A substitutional Ca impurity at the Si site (Ca<sub>Si</sub>) in 4H-SiC (#186) (4H polytype, charge 0, spin 1, on the quasi-cubic site of Si, about Cs symmetry, nucleus: Si with 4 C at 1.85 to 1.88 Å, 1.85 Å from the atom with the most spin, mean of 2 alike) was studied in HSE06 (remark: the isotropic part lacks core polarization), where its A<sub>iso</sub>(²⁹Si) equals 13.9 MHz and its anisotropic ²⁹Si hyperfine constant b (A∥ = a + 2b) equals -0.17 MHz.

Within DD-PBE0 on HSE06 geometries, a Co interstitial defect (Co<sub>i</sub>) in diamond cubic Si (charge 0, spin 1/2, about D3d symmetry, nucleus: Si with 4 Si at 2.35 to 2.36 Å, 3.55 Å from the atom with the most spin, mean of 6 alike) (remark: not HSE06's ground state; the isotropic part lacks core polarization) is found to have an A<sub>iso</sub>(²⁹Si) of -2.30 MHz and an anisotropic ²⁹Si hyperfine constant b (A∥ = a + 2b) of -0.89 MHz.

B on Si's site next to Si on Hf's site in HfSiO4 (I41/amd) (charge 0, spin 1/2, about C1 symmetry, nucleus: Si with 4 O at 1.57 to 1.67 Å, 3.25 Å from the atom with the most spin) was studied in HSE06 (remark: a lower, rearranged state exists; the isotropic part lacks core polarization), where its A<sub>iso</sub>(²⁹Si) equals 1.69 MHz and its anisotropic ²⁹Si hyperfine constant b (A∥ = a + 2b) equals -0.42 MHz.

A substitutional Ga impurity at the Si site next to a substitutional Ge impurity at the Si site (Ga<sub>Si</sub>–Ge<sub>Si</sub>) in alpha-quartz SiO<sub>2</sub> (#154) (charge 0, spin 1/2, about C1 symmetry, nucleus: Si with 4 O at 1.60 to 1.62 Å, 3.62 Å from the atom with the most spin) was studied in DD-PBE0 on HSE06 geometries (remark: HSE06, which gave the structure, may spread the hole too far; the isotropic part lacks core polarization), where its A<sub>iso</sub>(²⁹Si) equals 1.05 MHz and its anisotropic ²⁹Si hyperfine constant b (A∥ = a + 2b) equals -0.32 MHz.

A substitutional Ge impurity at the Si site next to antisite Si on the N sublattice (Ge<sub>Si</sub>–Si<sub>N</sub>) in β-Si<sub>3</sub>N<sub>4</sub> (charge +2, spin 1/2, on the N site with 3 Si at a mean 1.74 Å, about Cs symmetry, nucleus: Si with 4 N at 1.73 to 1.74 Å, 4.81 Å from the atom with the most spin, mean of 2 alike) was studied in PBEsol on HSE06 geometries (remark: the isotropic part lacks core polarization), where its A<sub>iso</sub>(²⁹Si) equals -15.8 MHz and its anisotropic ²⁹Si hyperfine constant b (A∥ = a + 2b) equals -1.31 MHz.

A substitutional Si impurity at the Ga site next to a substitutional Ti impurity at the Ga site (Si<sub>Ga</sub>–Ti<sub>Ga</sub>) in beta-Ga<sub>2</sub>O<sub>3</sub> (charge +1, spin 1/2, on the Ga site with 4 O at a mean 1.84 Å and the Ga site with 6 O at a mean 2.00 Å, about Cs symmetry, nucleus: Si with 4 O at 1.64 to 1.65 Å, part of the defect, 3.31 Å from the atom with the most spin) was studied in PBEsol on HSE06 geometries (remark: the isotropic part lacks core polarization), where its A<sub>iso</sub>(²⁹Si) equals -5.17 MHz and its anisotropic ²⁹Si hyperfine constant b (A∥ = a + 2b) equals -0.30 MHz.

A substitutional B impurity at the Si site next to a substitutional F impurity at the O site (B<sub>Si</sub>–F<sub>O</sub>) in Si<sub>2</sub>N<sub>2</sub>O (#36) (charge -1, spin 1/2, about C1 symmetry, nucleus: Si with 1 F at 1.69 Å and 3 N at 1.79 to 1.91 Å, with the most spin) was studied in r2SCAN on HSE06 geometries (remark: this charge is never the stable one; the isotropic part lacks core polarization), where its A<sub>iso</sub>(²⁹Si) equals -1022 MHz and its anisotropic ²⁹Si hyperfine constant b (A∥ = a + 2b) equals -44.4 MHz.

A substitutional Co impurity at the Si site (Co<sub>Si</sub>) in zinc-blende Si<sub>0.5</sub>Ge<sub>0.5</sub> (an ordered alloy, charge -2, spin 3/2, about Td symmetry, nucleus: Si with 4 Ge at 2.39 to 2.40 Å, 7.86 Å from the atom with the most spin, mean of 12 alike) was studied in DD-PBE0 on HSE06 geometries (remark: the isotropic part lacks core polarization), where its A<sub>iso</sub>(²⁹Si) equals -2.06 MHz and its anisotropic ²⁹Si hyperfine constant b (A∥ = a + 2b) equals -0.34 MHz.

Within PBEsol on HSE06 geometries, Y on Zr's site in ZrSiO4 (I41/amd) (charge +1, spin 1, about C1 symmetry, nucleus: Si with 4 O at 1.60 to 1.66 Å, 3.54 Å from the atom with the most spin) (remark: the isotropic part lacks core polarization) is found to have an A<sub>iso</sub>(²⁹Si) of 8.76 MHz and an anisotropic ²⁹Si hyperfine constant b (A∥ = a + 2b) of -0.35 MHz.

Within DD-PBE0 on HSE06 geometries, a substitutional Si impurity at the Al site next to a substitutional Zr impurity at the Al site (Si<sub>Al</sub>–Zr<sub>Al</sub>) in corundum (Al<sub>2</sub>O<sub>3</sub>) (charge +1, spin 1/2, about C1 symmetry, nucleus: Si with 6 O at 1.69 to 1.91 Å, part of the defect, 3.31 Å from the atom with the most spin) (remark: this charge is never the stable one; the isotropic part lacks core polarization) is found to have an A<sub>iso</sub>(²⁹Si) of -64.6 MHz and an anisotropic ²⁹Si hyperfine constant b (A∥ = a + 2b) of -1.78 MHz.